DFT results

| crystal | symmetry | functional | remark | result |
|---|---|---|---|---|
| Ta4FeP (tantalum iron phosphide) | P4/mcc, tetragonal | r2SCAN | - | K_0 229 GPa |
| F5O7V6 | C2, monoclinic | r²SCAN+U | - | product of resistivity and electron mean free path along the least favourable axis 467 ×10⁻¹⁶ Ω m²; spin polarization P of the electric current 100 % |
| intermetallic Y2Cu2Sn3 | Cmcm, orthorhombic | r2SCAN | - | density of states at the Fermi level with spin-orbit coupling 0.29 per eV per atom |
| intermetallic AgInSn2 | R3m, rhombohedral | r2SCAN | - | shortest Ag–Sn bond length 2.90 angstrom; shortest Ag–In bond length 2.97 angstrom |
| C15H17Cl2NO | Cc | r²SCAN+rVV10 | - | average volume of carbon atoms by Bader partitioning 8.9 Å3; average volume of hydrogen atoms by Bader partitioning 6.5 Å3; average volume of oxygen atoms by Bader partitioning 14.0 Å3; average volume of nitrogen atoms by Bader partitioning 10.9 Å3; average volume of chlorine atoms by Bader partitioning 30.0 Å3 |
| HfMnGe | P-62m | r2SCAN | - | Ge 4p orbital occupancy per atom 3.3; Ge 4p-band center vs. E_F (occupied states) -3.41 eV |
| Ho2Cu2O5 (holmium copper oxide) | Pna21, orthorhombic | r2SCAN | 4f levels left out; 4f moments left out | hydrostatic pressure coefficient of the energy gap 4.5 meV/GPa; computed hydrostatic deformation potential of the gap (dE_g/dlnV) -0.60 eV; computed volume deformation potential of the minimum direct band gap -0.49 eV; slope of ln(magnetic moment) vs. ln(volume) 0.08; K 135 GPa |
| AgWSbO6 | P-31c | r2SCAN | - | mean Bader charge on silver atoms 0.81 e; mean Bader charge on tungsten atoms 3.11 e; mean Bader charge on antimony atoms 3.06 e; mean Bader charge on oxygen atoms -1.16 e |
| YFe4B2 (yttrium iron boride) | Cmmm, orthorhombic | r2SCAN | - | unscreened Drude plasma energy 3.71 eV; smallest principal value of unscreened ħω_p 3.15 eV; lowest plasmon energy 17.63 eV; −ε_1/ε_2 at 633 nm 0.28; solar absorptance of an opaque sample 37 %; luminous transmittance T_lum for a 10 nm thin film 27 % |
| intermetallic MoRh2Pd | Pmmn, orthorhombic | r2SCAN | - | bare plasma frequency ω_pl 3.87 eV; rms band velocity at the Fermi level 3.36 ×10⁵ m/s; interconnect figure of merit ρλ 12.3 ×10⁻¹⁶ Ω m²; minimum plasma energy ħω_p 2.95 eV; highest plasma frequency ω_p in any direction 4.66 eV; electrical resistivity times electron mean free path (ρ·λ) for transport along the best axis 8.92 ×10⁻¹⁶ Ω m² |
| BaSrZnN2 (barium strontium zinc nitride) | I4mm, tetragonal | r2SCAN | - | non-SOC r2SCAN band gap 0.96 eV |
| Ag3RuF7 (silver ruthenium fluoride) | Cm, monoclinic | r2SCAN | - | atomic volume 13.8 Å3/atom |
| C15H11NO3 | P-1, triclinic | r²SCAN+rVV10 | - | convex hull distance ΔE_hull 173 meV atom⁻¹; cohesive energy 5.38 eV per atom; crystallographic density D_x 1.55 g/cm³ |
| TlCdGeBr5 | C2/c | r²SCAN+rVV10 | - | magnitude of C_Q(Ge) 22.3 MHz; highest-frequency Ge NQR line 3.71 MHz |
| Sr2AgHfS5 (strontium silver hafnium sulfide) | Cmc21, orthorhombic | r2SCAN | - | elastic tensor component C11 115 GPa; elastic tensor component C12 32.3 GPa; elastic tensor component C13 34.6 GPa; elastic tensor component C22 62.7 GPa; elastic tensor component C23 39.2 GPa; elastic tensor component C33 79.6 GPa |
| CsBaVS4 (cesium barium vanadium sulfide) | P21/m, monoclinic | r²SCAN+rVV10 | - | shortest V–S bond length 2.13 angstrom; shortest Ba–S bond length 3.14 angstrom; shortest Cs–S bond length 3.51 angstrom |
| Ra2LaPaO6 (radium lanthanum protactinium oxide) | C2/m, monoclinic | r2SCAN | - | average volume of radium atoms by Bader partitioning 28.1 Å3; average volume of lanthanum atoms by Bader partitioning 18.3 Å3; average volume of protactinium atoms by Bader partitioning 15.5 Å3; average volume of oxygen atoms by Bader partitioning 15.8 Å3 |
| LaYCl6 (lanthanum yttrium chloride) | R-3, rhombohedral | r²SCAN+rVV10 | - | average volume of lanthanum atoms by Bader partitioning 20.9 Å3; average volume of yttrium atoms by Bader partitioning 13.9 Å3; average volume of chlorine atoms by Bader partitioning 33.1 Å3 |
| intermetallic BaSn4 | Cmcm, orthorhombic | r2SCAN | - | formation energy per atom -0.32 eV per atom |
| Ag4F10Te | I4/m, tetragonal | r2SCAN | - | F 2p orbital occupancy per atom 5.6; F 2p-band center vs. E_F (occupied states) -3.98 eV |
| Eu2O7Si2Zn | P-421m, tetragonal | r2SCAN | - | mean Bader charge on europium atoms 1.64 e; mean Bader charge on zinc atoms 1.35 e; mean Bader charge on silicon atoms 3.30 e; mean Bader charge on oxygen atoms -1.61 e |
| ZrVSe4 (zirconium vanadium selenide) | C2/m, monoclinic | r²SCAN+rVV10 | - | μ_0M_s 0.093 T; P(E_F) 50 % |
| Sc2Ru5InSi2 | P4/mbm | r2SCAN | - | mean Bader charge on scandium atoms 1.65 e; mean Bader charge on ruthenium atoms -1.04 e; mean Bader charge on indium atoms 0.36 e; mean Bader charge on silicon atoms 0.77 e |
| KTl2AcBr6 (potassium thallium actinium bromide) | P21/c, monoclinic | r²SCAN+rVV10 | - | average volume of potassium atoms by Bader partitioning 21.5 Å3; average volume of thallium atoms by Bader partitioning 33.2 Å3; average volume of actinium atoms by Bader partitioning 25.3 Å3; average volume of bromine atoms by Bader partitioning 42.6 Å3 |